Calculated properties

Within TASK, an O vacancy with added NH near the interface of amorphous SiO2 on amorphous InGaZnO4 (6.4 Å into the a-InGaZnO4 from interface 1) (remark: one site in one model; a metastable level in HSE06; the passivant doesn't stay bonded at the defect; includes a wider rearrangement of the stack; an unsure charge correction; the same calculation in HSE06 missed its lab check) is found to have an E(+2/+1) − E_V, with E_V of amorphous InGaZnO4 of 1.08 eV.